Simulation summary

r²SCAN run on La4Ni17Ru3(11-20) (No. 189) finished: surface energy γ = 1.81 J/m2
r²SCAN+rVV10 run on Os2As2TeSe (P21), (100) surface finished: surface energy γ = 1.06 J/m2
r²SCAN run on Cs4Li4Cu2Ga2Se5S3(210) (No. 5) (remark: may be polar) finished: surface energy γ = 0.33 J/m2
r²SCAN run on InBO3 (P-31c), (10-10) surface finished: surface energy γ = 1.29 J/m2
r²SCAN run on RbMo2O6(151) (No. 65) finished: surface energy γ = 0.52 J/m2
r²SCAN+rVV10 run on Al3IrTe6(11-21) (No. 163) finished: surface energy γ = 0.42 J/m2
r²SCAN run on SrCaSiO4(010) (No. 62) finished: surface energy γ = 1.01 J/m2
r²SCAN+rVV10 run on Tl2CaS4(0001) (No. 166) finished: surface energy γ = 0.14 J/m2